According to r²SCAN molecular dynamics, one impact of a neutral 35 eV Ar atom on amorphous SiO2 with fluorine, reconstructed (0 K slab, normal-incidence trajectory whose line lies 0.56 Å from F 1.4 Å under the top and 0.92 Å from Si 2.3 Å under the top) (remark: the slab is thin for this impact; one trajectory, not a mean; a learned potential made the glass) has a greatest depth of the Ar (below the host's highest atom, negative above it) of 1.44 Å.

According to LDA, Pca2₁ Hf0.5Zr0.5O2 with 3.12% Sr on cation sites, compensated by vacancies on 1.56% of O sites (epitaxial constraint: polar phase (111), biaxial strain -3%, orientation of lowest energy for this phase, 1 SQS, Zr16Hf15SrO63) (remark: not checked against measurements) has an energy relative to the polar Pca21 film of -0.2 meV per formula unit.

At the CCSD(T) with measured sublimation enthalpies and rev-vdW-DF2's formation energy of the solid level, the reaction TiCpCl3(g) + 7/2 SiHCl3(g) + 6 H2(g) → TiSi2(s) + 3/2 SiCl2(g) + 5/2 C2H4(g) + 21/2 HCl(g) shows a reaction enthalpy at 298 K of 10.60 eV.

According to HSE06, a Re-for-Hf substitution (ReHf) in ordered Hf0.5Zr0.5O2 in Cmmm, no. 65 has a distance from the Re atom to its nearest neighbour, O (charge 0) of 2.04 Å, a displacement of the Re atom from the lattice site (charge 0) of 0.00 Å, a distance from the Re atom to its nearest neighbour, O (charge -1) of 2.06 Å, a displacement of the Re atom from the lattice site (charge -1) of 0.00 Å, a distance from the Re atom to its nearest neighbour, O (charge -2) of 2.05 Å and a displacement of the Re atom from the lattice site (charge -2) of 0.16 Å.

According to DD-r²SCAN, the Te–O complex (Te(Si)–O(i)) in silicon (total magnetization (μB): 0 for q = +2, 1 for q = +1) (remark: such values missed their lab check) has a vertical emission energy if radiative (electron capture at charge +2) of 0.40 eV, a vertical photoionization energy (electron release from charge +1) of 0.48 eV, a vertical emission energy if radiative (hole capture at charge +1) of 0.67 eV and a vertical photoionization energy (hole release from charge +2) of 0.75 eV.

At the PBEsol (partly with r²SCAN force constants) + T-matrix level, a Hf-for-Zn substitution (HfZn) in zinc oxide (net charge +2 e) (remark: not checked against measurements; the defect's scattering is probably a little low; a charged defect's resonance can depend on the cell's size; the change in the bonds probably reaches beyond the atoms calculated) shows a lowest resonant phonon-scattering frequency (sharp or broad, from the scattering phase shifts) of 1.5 THz.

At the r2SCAN level, an In atom (bonded to 5 O; 3.87 Å from the defect) at an O vacancy with one H 2.3 Å away (charge -1; as H on metal; the missing O was bonded to 1 In and 3 Zn; the metals nearest to the vacant site are In at 1.5 Å, Zn at 1.7 Å, Zn at 1.9 Å, Zn at 2.4 Å and Zn at 3.4 Å) in amorphous In-Zn-O with In:Zn = 1:1 (remark: such values missed their lab check, which had only other elements; a learned potential made the glass; it may ionize in a larger cell; metals trap two of the electrons, and in HSE06 such forms are almost never as stable as charge +1) shows a quadrupole coupling C_Q of ¹¹⁵In of 245 MHz and a field-gradient asymmetry η of 0.25.

According to PBEsol, wurtzite ZnO with Be on 8.33% of the cation sites ((0001) film at -1% biaxial strain, one quasi-random Zn44Be4O48 cell, lowest unconstrained path found for polarization reversal in 48 formula units) (remark: not checked against measurements) has a switching barrier of 59.7 meV per formula unit.